Crystal	Space group	System	Theory	Remark	Result
alpha-alumina	-	Zr-F pair (Zr_Al–F_O), in its lowest form at each charge	hybrid DFT (HSE06)	the spin is unsure; the supercell may bias an open shell's anisotropy; a charge isn't stable at this strain; not checked against measurements	thermodynamic transition level ε(+1/0) relative to the valence band maximum under +2% biaxial strain in the (001) plane 6.450 eV
hydroxyl-covered monoclinic ZrO2(-111) with a bridging OH density of 4.5 × 10¹⁴ cm⁻²	-	F atom (in ClF; bonded to Cl) of reacted ClF3 (split into ClF (on O) and 2 × F (on Zr)), coverage 0.75 per nm²	HSE06 ΔSCF on r2SCAN+rVV10 geometries	not checked against measurements; other products may be lower	F 1s BE shift from the 3-atom average of F bonded to Cl in gas-phase ClF3 -5.17 eV
hydrogenated amorphous carbon (a-C:H) with 36% H (modelled as C96H54)	-	reaction C-C + HBr → C-Br + H-C of one molecule with one C-C bond, at one 1.58 Å bond picked as typical, with the attacked C bonded to 2 H and 2 C, and the leaving C to 1 H and 3 C at angles of 101°, 106° and 113° to the bond, with the molecule beside it, before it reacts	r2SCAN+rVV10	the glass is a bond-switching model	C···C separation between the attacked centre and the departing atom 1.58 angstrom; C–Br_mol distance at the attacked C 3.38 angstrom; Br–H distance (Br from the molecule, H the transferred atom) 1.44 angstrom; internuclear distance r from the migrating H to the leaving-group C 3.70 angstrom
gaseous SnCl3(OtBu)	-	name: (tert-butoxo)trichlorotin	binary-encounter-Bethe (BEB) theory on Hartree-Fock orbitals with an ωB97M-V threshold	this method missed its lab check	maximum total ionisation cross section by electron impact 23.1 Å²
single interstitial B atom in a-Ta2N	-	relaxed from the largest voids, mean over sites	PBEsol on r2SCAN geometries	not checked against measurements; a learned potential made the glass; an estimate, as the glass settled further at some sites	insertion energy relative to bulk B -0.47 eV
[In(C5H8NO2)(H2O)4]2+ (solvent: water)	-	octahedral, singlet, ligand bound by 1 amine N and 1 carboxyl O; ligand, in any protonation state: L-prolinate	ωB97M-V/SMD//B3LYP-D4 with 12 explicit outer waters	-	combined IAO charge of all outer-sphere H2O molecules 0.56 e
amorphous GaZnO_x (Ga/Zn = 5/1)	-	O atom (bonded to 3 Ga and 1 Zn; to 2 Ga and 1 Zn without the defect; 2.84 Å from the defect) at interstitial H (charge -1; as H on metal; nearest metals Ga at 1.5 Å, Zn at 2.0 Å, Ga at 3.0 Å, Ga at 3.3 Å and Ga at 3.3 Å)	LAK on r2SCAN geometries	such values missed their lab check; a learned potential made the glass; usually not the lowest form at this charge; includes a lasting rearrangement of the glass	¹⁷O quadrupole coupling constant (C_Q) 3.29 MHz
the gas-phase addition Mo((CH3)3CN)2(N(CH3)2)2 + SiH4 → Mo((CH3)3CNH)((CH3)3CN)(N(CH3)2)2(SiH3)	-	-	ωB97X-D3(BJ)	-	net charge on the Mo atom in reactant 1 by Hirshfeld partitioning 0.76 e; bond distance d(H–Si) (reactant 2, reacting bond) 1.48 angstrom; Mayer bond index for the H-Si bond that reacts in the second reactant 0.96
Zn-substituted SiGe (F-43m, Ge-site dopant fraction 6.25%, dopant concentration 1.5×10²¹ cm⁻³)	-	ordered alloy, periodic array of neutral dopants, at the undoped r2SCAN lattice, no spin-orbit coupling	HSE06 on r2SCAN geometries	not checked against measurements	change in VBM energy due to doping, with the host atom cores as reference 0.415 eV; retained spectral weight at the valence band maximum (VBM) 86 %; Zn-projected weight of the valence-band edge 7.8 %; energy shift of the bottom of the conduction band on doping, with the cores of the host atoms lined up 0.142 eV; conduction-band-edge spectral weight after doping 97 %; Zn-projected weight of the conduction-band edge 2.1 %
diamond cubic silicon	-	Co-Zn pair (Co_i–Zn_Si), charge 0, spin 1/2, about Cs symmetry, nucleus: Si with 3 Si at 2.33 to 2.35 Å, 1 Co at 2.59 Å and 1 Zn at 2.60 Å, 2.59 Å from the atom with the most spin	PBEsol on HSE06 geometries	the ground state is unsure; may be spin-contaminated; the isotropic part lacks core polarization	²⁹Si isotropic hyperfine coupling constant 4.13 MHz; axial spin-dipolar term b of the ²⁹Si A-tensor (A∥ = a_iso + 2b) 7.16 MHz
rhombohedral Bi2Se3	R-3m	As on Bi's site, with the pure elements as reservoirs	hybrid DFT (HSE06)	not checked against measurements	defect formation enthalpy with the Fermi energy at midgap 0.78 eV; q minimizing the formation energy E_f(q) at EF = Eg/2 above the VBM 0.00 e; energy of formation for net charge 0 with the electron chemical potential at the VBM 0.78 eV
amorphous InZnO_x (In/Zn = 2/1)	-	H atom (neighbours In at 1.79 Å (which has 4 O), In at 2.20 Å (5 O); nearest O at 2.77 and 2.83 Å) at an O vacancy holding one H (charge +1; as H on metal; the missing O was bonded to 4 In; nearest metals In at 2.1 Å, In at 2.2 Å, In at 2.4 Å, In at 2.8 Å and Zn at 3.7 Å)	HSE06 on r2SCAN geometries	such values missed their lab check, which had only other elements; a learned potential made the glass; the structure isn't a minimum in HSE06	²H quadrupole coupling constant C_Q 0.066 MHz; electric field gradient asymmetry parameter 0.09
O-vacancy–2F complex near the interface of a Si4O5N2 overlayer on Si(001)	-	0.6 Å into the Si from interface 2	DFT (r2SCAN)	one site in one model; a nearby site is lower; a lower state of another sort isn't counted; not checked against measurements	binding energy (positive if bound) relative to 2 separate atoms of interstitial F 5.3 Å into the Si (Fermi level at the VBM of Si) 2.71 eV; binding energy (positive if bound) relative to 2 separate atoms of interstitial F 5.3 Å into the Si (Fermi level at mid-gap of Si) 3.47 eV; binding energy (positive if bound) relative to 2 separate atoms of interstitial F 5.3 Å into the Si (Fermi level at the CBM of Si) 3.84 eV
adsorbate-free Rh (111) facet	-	Cl atom (bonded to 3 Rh of the surface) of the adsorbed product of the step MoOCl4 → MoOCl3* + Cl*, coverage 1.01 per nm²	PBEsol ΔSCF on r2SCAN+rVV10 geometries	not checked against measurements; the product may have lower forms	Cl 2p3/2 binding energy shift relative to Cl bonded to Mo in gas-phase MoOCl4 (work function of the adsorbate-free surface added) -1.88 eV
magnesium aluminate spinel	-	Mn dopant on a Mg site (Mn_Mg)	DFT (r2SCAN)	-	Mn local moment for q = +1 (PAW sphere) 3.64 μB; Mn local moment for q = 0 (PAW sphere) 4.45 μB
reaction dmap* → CH3N(CH3)CH2C(CH3)O* + H* on Al-terminated Ni2Al3(10-11)	-	dmap: 1-dimethylamino-2-propoxide	rev-vdW-DF2	this method missed its lab check; the barrier may be too low, as DFT didn't follow the whole path	ETS − EIS, with the adsorbed reactant as initial state 1.57 eV
amorphous InZnO_x (In/Zn = 1/1)	-	O atom (of those within 4 Å) whose 1s level changes most at an O vacancy holding one H (charge +1)	HSE06 ΔSCF on r2SCAN geometries	not checked against measurements; a learned potential made the glass; without the cell's charged background, about 0.2 eV higher per unit of positive charge; some sites aren't minima in HSE06; some sites include a lasting rearrangement of the glass	O 1s ⟨ΔEb⟩ over 21 sites (zero at the mean O binding energy of the film without defects) 0.08 eV; O 1s core-level shift (CLS) from the mean O 1s BE of the defect-free film, minimum across 21 sites -0.46 eV; maximum ΔEB(O 1s) over 21 sites, referenced to the mean for O in the defect-free film 0.39 eV; average O 1s binding energy of the 7 sites bonded to 2 In and 2 Zn minus the average for O in the defect-free film 0.06 eV; average O 1s binding energy of the 7 sites bonded to 3 In and 1 Zn minus the average for O in the defect-free film 0.23 eV; average O 1s binding energy of the 3 sites bonded to 1 In and 3 Zn minus the average for O in the defect-free film 0.14 eV
amorphous InGaZnO_x (In/Ga/Zn molar ratio 1/4/1)	-	O atom (neighbours Ga at 1.85 Å (which has 4 O), Zn at 1.97 Å (4 O), Ga at 2.09 Å (5 O), In at 2.21 Å (5 O)), defect-free, quenched sample 5, 1 eV broadening, energy scale calibrated to ZnO's measured peak	r2SCAN with half a core hole	not checked against measurements; a learned potential made the glass	X-ray absorption cross-section σ at O K-edge peak 1 of 2 1.27 Mb; O K-edge XAS peak cross-section (peak 2 of 2) 0.90 Mb
CH3CH(CH2)CH3 adsorbed on Al-terminated NiAl(100)	-	-	r2SCAN+rVV10//rev-vdW-DF2	the same calculation in rev-vdW-DF2 missed its lab check	formation energy w.r.t. CH4(g) + H2(g) 1.72 eV
SiH2Cl2 adsorbed on Si-terminated TaSi2(10-12) precovered with 7.9 CH3 per nm²	-	1.53 nm² cell	optB88-vdW//rev-vdW-DF2	the same calculation in rev-vdW-DF2 missed its lab check on clean surfaces; the surface itself rearranges; an adsorbed state may be short-lived; it may split as it lands; the layer has a lower arrangement that the search missed; it binds differently on the clean surface	ΔE_ads relative to the clean surface (positive = weaker adsorption) 0.25 eV
bare Cu2O (111) substrate	-	surface Cu atom (bonded to O, and to N of the adsorbate; 0.3 Å below the adsorbate-free surface's top heavy atom) beside reacted SiH2(NHtBu)2 (split into C8H21N2Si (on Cu and O) and OH (with O from the slab, with no bond to the surface)), coverage 0.81 per nm²	r2SCAN on r2SCAN+rVV10 geometries	another termination may be more stable; the surface is metastable, as it has a lower form; includes a rearrangement of the slab; other products may be lower	net Bader charge of the copper atom in the ground state 0.55 e; Bader charge on core-ionised Cu, counting the hole's positive charge 1.09 e
HCl adsorbed on Ni-terminated δ-Ni2Si(100) (axes b < a < c) precovered with 9.6 SiCl per nm²	-	1.05 nm² cell	rev-vdW-DF2	-	adsorbate Cl–H bond length 1.30 angstrom
amorphous In-Ga-Zn oxide (In:Ga:Zn = 4:2:3)	-	O atom (neighbours Ga at 1.81 Å (which has 3 O), Ga at 1.84 Å (4 O), Zn at 1.98 Å (4 O); 2.88 Å from the defect) at an O vacancy holding one H (charge -1; as H on metal; the missing O was bonded to 2 In and 1 Ga; nearest metals In at 1.8 Å, In at 1.8 Å, Ga at 2.1 Å, In at 3.1 Å and Ga at 3.2 Å)	DFT (r2SCAN)	not checked against measurements; a learned potential made the glass; it may ionize in a larger cell; metals trap two of the electrons, and in HSE06 such forms are almost never as stable as charge +1; without the cell's charged background, about 0.2 eV higher per unit of positive charge; with the core hole its sign may differ	ΔEB(O 1s, initial state) with respect to the pristine-film O average 0.07 eV; initial-state O 1s core-level shift (CLS) from the same atom's binding energy in the pristine structure 0.19 eV
m-ZrO2 (111) slab in vacuum (P21/c, 6 cation layers)	-	bare, doped with 1 Al for Zr and 1 interstitial H per 49 Å² cell, dopants in the outermost cation layer	r2SCAN+rVV10	not checked against measurements; includes a lasting rearrangement of the host	average bond-vector distortion on doping, cation layer 1 counted from the dopant side 0.55 angstrom; average bond-vector distortion on doping, cation layer 2 counted from the dopant side 0.12 angstrom; average bond-vector distortion on doping, cation layer 3 counted from the dopant side 0.05 angstrom; average bond-vector distortion on doping, cation layer 4 counted from the dopant side 0.03 angstrom; average bond-vector distortion on doping, cation layer 5 counted from the dopant side 0.01 angstrom; average bond-vector distortion on doping, cation layer 6 counted from the dopant side 0.01 angstrom